First-principles data

La(Hf) substitutional point defect at the 180° domain wall with (010) wall plane in FE orthorhombic Pca2_1 Hf<sub>0.5</sub>Zr<sub>0.5</sub>O<sub>2</sub>, tetragonal pattern unchanged across the wall, polar layers unshifted, cations ordered in alternating planes ⊥ c, charge q = -1, defect position (0, 0, 0) in nonpolar parent-cell coordinates, wall area 53 Å²/defect, non-crossing wall motion (each O stays in its own cation tetrahedron) by r²SCAN+rVV10 (remark: not checked against measurements) -> energy barrier for moving the defect-free domain wall over the same wall area 0.141 eV
wurtzite AlN with Ca on 8.33% of the cation sites and Hf on 8.33% of the cation sites, (0001) film at -3% biaxial strain, one quasi-random Al40Ca4Hf4N48 cell, single domain by DFT (r2SCAN) (remark: the same calculation in r2SCAN+rVV10 missed its lab check) -> substrate-clamped piezoelectric constant d<sub>33</sub>,f in the out-of-plane direction 2.78 pm/V
OH/Si(100)-(2×1) with NH<sub>2</sub> and H on opposite ends of each dimer and every NH<sub>2</sub> on the same side of the row, non-dissociative adsorption, θ = 0.85 nm⁻² by r²SCAN+rVV10 (remark: not checked against measurements; a bond of the surface opens) -> electronic adsorption energy ΔE<sub>ads</sub>, exothermic negative -2.93 eV
an extra Al atom in amorphous SiO2, charge +3, Fermi level at mid-gap, mean over cells' lowest sites by PBEsol on r²SCAN geometries (remark: not checked against measurements; a learned potential made the glass) -> heat of solution relative to bulk Al 3.69 eV, E<sub>sol</sub> (ref. free Al atom) -0.12 eV
the reaction Ru(acac)2(CO)2* → Ru(CH3C(O)CHC(CH2)O)(acac)(CO)2* + H* on Ru(0001) precovered with 7.5 H per nm², 1.59 nm² cell, acac: acetylacetonate by harmonic transition-state theory on r²SCAN+rVV10//rev-vdW-DF2 (remark: the same calculation in rev-vdW-DF2 missed its lab check on clean surfaces' barriers; may be too fast, as any rise to the separated fragments isn't counted) -> decadic logarithm of the forward rate coefficient in s⁻¹ at 200 °C 13.0, decadic logarithm of the forward rate coefficient in s⁻¹ at 300 °C 13.1, decadic logarithm of the forward rate coefficient in s⁻¹ at 400 °C 13.1
W-doped β-Ga<sub>2</sub>O<sub>3</sub> (C2/m, 2.5% of Ga sites substituted, 9.5×10²⁰ cm⁻³), neutral dopants periodically arranged on sites with 6-fold oxygen coordination, undoped lattice constants from r2SCAN, SOC omitted by LAK on r²SCAN geometries (remark: not checked against measurements; dopant states pin the Fermi level, so the carrier count is an estimate) -> penetration of the Fermi level into the conduction band 0.147 eV
disordered RuO2 layer on Ru(0001), with 3.8 OH per nm² (a model of ruthenium's native oxide) versus amorphous SiO2 with 4.1 OH per nm², initial uptake of tricarbonyl(trimethylenemethane)ruthenium with no inhibitor, precursor partial pressure 10 Pa by transition-state theory on rev-vdW-DF2//r²SCAN+rVV10 (no better than guessing on published processes) (remark: this method missed its lab check on sticking probabilities; first steps on ideal surfaces, not a film's selectivity; one patch of a glass that a learned potential made; the limits are for a further step that takes 1 s or no time; the reference surface relaxed to a lower form; the slab has a lower form; this approach missed its lab check on selectivity; uptake on oxidised Ru may be too low) -> lower limit of log10(uptake rate on oxidized Ru / uptake rate on SiO<sub>2</sub>) at 250 °C -1.1, lower limit of log10(uptake rate on oxidized Ru / uptake rate on SiO<sub>2</sub>) at 350 °C -2.8, upper limit of the common logarithm of the ratio of the uptake rate on oxidized ruthenium to that on SiO<sub>2</sub> at 250 °C 3.6, upper limit of the common logarithm of the ratio of the uptake rate on oxidized ruthenium to that on SiO<sub>2</sub> at 350 °C 5.2
OH-terminated α-cristobalite SiO<sub>2</sub>(101) with 4.9 single Si-OH groups per nm², band of the antisymmetric deformation of CH3 bonded to C (12 modes per cell) at the reacting site after the step O-H* + Mo(NtBu)2(NMe2)2 → O-Mo(NtBu)2(NMe2)* + HNMe2, 1.6 nm² surface cell by r²SCAN+rVV10 (remark: not checked against measurements; the product may have lower forms) -> absolute IR intensity A per cell (E-field perpendicular to the surface) 14 km/mol